Calculated properties

PET-OMAD-S (machine-learned potential) gives the neutral potassium vacancy (12-fold site) in K8 Na3 Tl13 (R-3m, no. 166) (pure-element reservoirs, 24-atom supercell) a formation energy of 0.60 eV.
DFT-PBEsol gives a neutral tellurium-on-beryllium antisite defect in ordered BeZnS0.5Te1.5 (P-4m2, no. 115) (pure-element reservoirs, 32-atom supercell) a formation energy of 2.87 eV.
TM predicts that a neutral Mg-on-Cd antisite (site 5 of 6) in MgCd6Se6Te (R3m) (42-atom cell, from the pure elements) (remark: doubtful: it includes the strain energy of another functional's geometry) has a formation energy of -1.41 eV.
r2SCAN+D3(BJ) predicts that a neutral arsenic-on-indium antisite defect (site 3 of 4) in ordered In0.8Al0.2P0.4As0.6 (Imm2, no. 44) (pure-element reservoirs, 30-atom supercell) has a formation energy of 2.27 eV.
DFT-HSE06 gives a neutral Te-on-Cd antisite (site 1 of 4) in Cd4Zn3SeTe6 (R3m) (42-atom cell, from the pure elements) (remark: doubtful: it includes the strain energy of another functional's geometry) a formation energy of 2.72 eV.
PET-MAD-S 1.6 (machine-learned potential) predicts that the neutral platinum vacancy in Pt1 Rh2 Y5 (Fmmm, no. 69) (pure-element reservoirs, 32-atom supercell) (remark: doubtful: it relaxed to a cell whose proportions differ from the given one's by over 8%) has a formation energy of 3.04 eV.
LAK gives a neutral magnesium-on-lithium antisite defect (next to 4 Li and 4 Si) in Li2 Mg1 Si1 (F-43m, no. 216) (pure-element reservoirs, 64-atom supercell) (remark: doubtful: it includes the strain energy of another functional's geometry) a formation energy of 0.78 eV.
optB88-vdW gives a neutral S vacancy (site 7 of 9) in Ta2W3S9Se (R3m) (45-atom cell, from the pure elements) (remark: doubtful: it includes the strain energy of another functional's geometry) a formation energy of 3.26 eV.
DFT-HSE06 gives the neutral copper vacancy (6-fold site) in Cu3 Ni2 Y2 (C2/m, no. 12) (pure-element reservoirs, 28-atom supercell) (remark: doubtful: it includes the strain energy of another functional's geometry) a formation energy of 1.26 eV.
DFT-HSE06 predicts that a neutral Au vacancy in Ti3AuN2 (P63/mmc) (48-atom cell, from the pure elements) (remark: doubtful: it includes the strain energy of another functional's geometry) has a formation energy of 2.07 eV.
DFT-PBEsol predicts that the neutral nitrogen vacancy (next to 6 In) in ordered Sc0.5In0.5N (Pmmm, no. 47) (pure-element reservoirs, 24-atom supercell) has a formation energy of 1.75 eV.
DFT-PBEsol predicts that a neutral sodium-on-copper antisite defect in Cu1 Na1 S1 (P63/mmc, no. 194) (pure-element reservoirs, 24-atom supercell) has a formation energy of 0.13 eV.
optB88-vdW predicts that the neutral antimony vacancy (4-fold site) in La1 Rh4 Sb3 Sr2 (P-4m2, no. 115) (pure-element reservoirs, 30-atom supercell) (remark: doubtful: it includes the strain energy of another functional's geometry) has a formation energy of 2.95 eV.
DFT-PBEsol gives a neutral Al interstitial in Zr3AlS (Cmcm) (30-atom cell, from the pure elements) a formation energy of 2.16 eV.
DFT-r2SCAN gives the neutral lanthanum vacancy (next to 2 Ge, 1 P and 3 Te) in Ge1 La6 P2 Te3 (P-1, no. 2) (pure-element reservoirs, 36-atom supercell) a formation energy of 4.14 eV.
DFT-HSE06 gives a neutral O interstitial in K3ZrTa2O9 (P-3m1) (45-atom cell, from the pure elements) (remark: doubtful: it includes the strain energy of another functional's geometry) a formation energy of 1.57 eV.
DFT-HSE06 predicts that the neutral carbon vacancy in C2 N3 Zr5 (I4/mmm, no. 139) (pure-element reservoirs, 50-atom supercell) (remark: doubtful: it includes the strain energy of another functional's geometry) has a formation energy of 1.36 eV.
DFT-PBEsol predicts that a neutral Co vacancy in TiCoSn (P63/mmc) (36-atom cell, from the pure elements) has a formation energy of 0.37 eV.
TM gives a neutral palladium-on-antimony antisite defect (site 3 of 3) in Pd1 Pt3 Sb4 Sr2 (P-4m2, no. 115) (pure-element reservoirs, 30-atom supercell) (remark: doubtful: it includes the strain energy of another functional's geometry) a formation energy of 2.09 eV.
DFT-HSE06 gives the neutral scandium vacancy (next to 3 C) in C3 O1 Sc8 Se4 (R-3m, no. 166) (pure-element reservoirs, 32-atom supercell) (remark: doubtful: it includes the strain energy of another functional's geometry) a formation energy of 4.78 eV.
SevenNet-l3i5 (machine-learned potential) gives the neutral tin vacancy (site 3 of 3) in In1 La2 Pd3 Sn4 (P-4m2, no. 115) (pure-element reservoirs, 30-atom supercell) a formation energy of 0.48 eV.
PET-OMat-S (machine-learned potential) predicts that a neutral La-on-Ag antisite in LaAg3Zn2 (P6/mmm) (36-atom cell, from the pure elements) has a formation energy of 0.68 eV.
AM05 gives a neutral Au vacancy (4-fold site) in CaAu2GaAl (P4/nmm) (30-atom cell, from the pure elements) (remark: doubtful: it includes the strain energy of another functional's geometry) a formation energy of 1.25 eV.
DFT-r2SCAN predicts that the neutral tungsten vacancy (site 2 of 2) in Nb1 Si8 W3 (P4/mmm, no. 123) (pure-element reservoirs, 48-atom supercell) has a formation energy of 3.88 eV.
DFT-r2SCAN predicts that a neutral molybdenum-on-zirconium antisite defect (site 2 of 4) in Hf1 Mo1 N6 Zr4 (Pm, no. 6) (pure-element reservoirs, 24-atom supercell) has a formation energy of 3.53 eV.
DFT-PBEsol predicts that a neutral platinum-on-magnesium antisite defect in Cu1 Mg3 Pt1 Y3 Zn1 (P3, no. 143) (pure-element reservoirs, 27-atom supercell) has a formation energy of -1.30 eV.
r2SCAN+D4 gives a neutral tellurium-on-selenium antisite defect in Ag1 La1 Se1 Te1 (P21/c, no. 14) (pure-element reservoirs, 32-atom supercell) a formation energy of 0.94 eV.
DFT-HSE06 predicts that a neutral native calcium interstitial in Bi1 Ca2 O6 Sn1 (R3, no. 146) (pure-element reservoirs, 30-atom supercell) (remark: doubtful: it includes the strain energy of another functional's geometry) has a formation energy of -3.24 eV.
SevenNet-0 (machine-learned potential) gives a neutral Li interstitial in YUO4 (I41/amd) (24-atom cell, from the pure elements) a formation energy of 0.41 eV.
PET-OMAD-S (machine-learned potential) gives a neutral zirconium-on-tin antisite defect (site 3 of 5) in Ni5 Sc1 Sn5 Zr4 (R3m, no. 160) (pure-element reservoirs, 45-atom supercell) a formation energy of 2.91 eV.
DFT-HSE06 predicts that a neutral antimony-on-arsenic antisite defect (next to 4 Al) in ordered In0.25Al0.75As0.75Sb0.25 (P3m1, no. 156) (pure-element reservoirs, 32-atom supercell) has a formation energy of 0.67 eV.
MACE-MPA-0 (machine-learned potential) gives neutral carbon at an interstitial site in Al2 Hf6 N1 (Fm-3m, no. 225) (pure-element reservoirs, 36-atom supercell) a formation energy of -0.21 eV.